Calculated properties

We ran DFT-HSE06 on orthorhombic Al<sub>2</sub>NP in Pmn2<sub>1</sub>, no. 31 (under biaxial strain of -2% in the (001) plane) and found that its calculated smallest direct gap is 1.124 eV. We ran DFT-r2SCAN on trigonal Al<sub>5</sub>BN<sub>6</sub> in P31m, no. 157 (uniaxial strain ∥ [0001]: +2%) and found that its mean transverse strain is -0.362 %. We ran DFT-HSE06 on tetragonal Sc<sub>3</sub>RuCu<sub>2</sub> in P4/mmm, no. 123 (remark: doubtful: it includes the strain energy of another functional's geometry) and found that its formation energy is -0.48 eV/atom. We ran CHGNet 0.3.0 (machine-learned potential) on trigonal CrTiSi<sub>3</sub>C<sub>5</sub> in P3m1, no. 156 (under biaxial strain of +1% in the (0001) plane) (remark: without LO-TO splitting) and found that its highest zone-center phonon frequency is 785 cm-1. When CuTiF6 in Fm-3m is calculated with MS1, the volume is 14.6 Å³/atom. We ran HISS on chalcopyrite AgInS<sub>2</sub> in I-42d, no. 122 (remark: without LO-TO splitting) and found that its highest zone-center phonon frequency is 349 cm-1. When hexagonal Cd<sub>2</sub>MnS<sub>3</sub> in P6<sub>3</sub>mc, no. 186 is calculated with PBE0 (remark: not the ground state), the largest spin moment on one atom is 4.528 μB. When hexagonal Zr<sub>6</sub>Ge<sub>2</sub>Al in P-62m, no. 189 is calculated with SCAN, the formation energy is -0.61 eV/atom. When tetragonal LiCaBN<sub>2</sub> in I-4m2, no. 119 is calculated with DFT (LDA), the volume is 15.4 Å³/atom. When tetragonal Sr<sub>2</sub>BrCl<sub>3</sub> in P-4m2, no. 115 is calculated with DFT (LDA), the hole mass (harmonic mean over directions) is 0.943 m_e, the shear modulus (Hill average) is 14.48 GPa, the Young's modulus (Hill average) is 39.03 GPa, the highest zone-centre vibration of the computed cell is 198.3 cm⁻¹, the energy of mixing from SrCl2 and SrBr2 in the Fm-3m structure is 12.16 meV/atom and the Poisson's ratio (Hill average) is 0.347. We ran DFT (LDA) on orthorhombic Ba<sub>2</sub>CaZnO<sub>4</sub> in Cmmm, no. 65 and found that its formation energy is -2.48 eV/atom. We ran DFT-PBEsol on HfPdNi in I4mm and found that its volume is 15.1 Å³/atom. When hexagonal Ti<sub>4</sub>AlN<sub>2</sub>S in P-6m2, no. 187 is calculated with DFT-r2SCAN, the volume is 12.6 Å³/atom. We ran DFT-PBEsol on Sr3CaLi2 in P4/mmm and found that its volume is 39.9 Å³/atom. We ran DFT-r2SCAN on RhSn2 in Fm-3m (remark: without LO-TO splitting) and found that its highest zone-center phonon frequency is 161 cm-1. When tetragonal Li<sub>2</sub>CdSnS<sub>4</sub> in I-42m, no. 121 (under biaxial strain of +3% in the (001) plane, other dimensions fixed) is calculated with DFT-r2SCAN, the static dielectric constant is 8.2. We ran DFT-PBEsol on hexagonal Cd<sub>5</sub>Zn in P-6m2, no. 187 and found that its density of states within about 0.2 eV of the Fermi level is 0.253 states/eV per atom, its Drude plasma energy (mean over directions) is 7.103 eV, its Drude plasma energy (in the basal plane) is 6.819 eV, its Drude plasma energy (along c) is 7.640 eV, its resistivity times mean free path, ρλ (mean over directions) is 12.85 10⁻¹⁶ Ω m² and its resistivity times mean free path, ρλ (in the basal plane) is 13.29 10⁻¹⁶ Ω m². When monoclinic CdZn<sub>3</sub>SeTe<sub>2</sub>S in Pm, no. 6 is calculated with DFT (LDA), the energy of mixing from CdZn3SeTe3 and CdZn3SeS3 in the Amm2 structure is 24.37 meV/atom and the highest zone-centre vibration of the computed cell is 286.9 cm⁻¹. We ran DFT-PBEsol on tetragonal CsRb<sub>2</sub>TaTe<sub>4</sub> in I-42m, no. 121 and found that its hole mass (harmonic mean over directions) is 0.796 m_e, its elastic constant C11 is 25.82 GPa, its elastic constant C12 is 4.20 GPa, its elastic constant C13 is 3.95 GPa and its elastic constant C33 is 26.95 GPa. We ran HISS on CuAgZnGeS4 in I-4 (+3.38% shear strain between [110] and [001]) and found that its lowest optical phonon at the zone centre (negative if imaginary) is 65.31 cm⁻¹. When cubic MgLaScCd in F-43m, no. 216 is calculated with HSE03, the calculated band gap is 0.00 eV. When Pb4HgSSe4 in R3m is calculated with MN15, the calculated smallest direct gap is 2.488 eV. We ran HSEsol on tetragonal In<sub>2</sub>Al<sub>2</sub>AsSb<sub>3</sub> in P-4m2, no. 115 and found that its calculated band gap is 1.02 eV. When monoclinic CsRbLi<sub>3</sub>Br<sub>5</sub> in Cm, no. 8 is calculated with DFT-r2SCAN, the volume is 30.3 Å³/atom.